With r2SCAN+rVV10, we obtain for a HgZnTe$_2$(110) slab (I$\bar{4}$2d, no. 122) (11.1-Å-thick slab) a calculated smallest direct gap of 1.330 eV. With HSE12, we obtain for the (010) surface of AgZnGaTe3 (Cm) (10.8 Å film) a calculated smallest direct gap of 2.324 eV. Calculations on a Pd$_2$TeSe$_6$(11$\bar{2}$0) slab (P$\bar{3}$1m, no. 162) (10.1-Å-thick slab) with HSE12s yield a calculated smallest direct gap of 1.092 eV. With HSE12s, we obtain for a Cd$_6$S$_2$Se$_3$Te(10$\bar{1}$0) slab (P31m, no. 157) (12.9-Å-thick slab) a calculated smallest direct gap of 2.298 eV. With HISS, we obtain for the (010) surface of PbSnSTe (Cm) (4.3 Å film) a calculated smallest direct gap of 2.092 eV. Calculations on an Al$_2$TeSe$_4$(101) slab (I4/m, no. 87) (9.7-Å-thick slab) with r2SCAN+D4 yield a calculated smallest direct gap of 1.927 eV. With OFR2, we obtain for La$_3$AgO$_6$ (P2/m, no. 10) a calculated smallest direct gap of 1.369 eV. With HSE06, we obtain for an YSc$_2$N$_3$(100) slab (P2$_1$/m, no. 11) (11.3-Å-thick slab) a calculated smallest direct gap of 1.016 eV.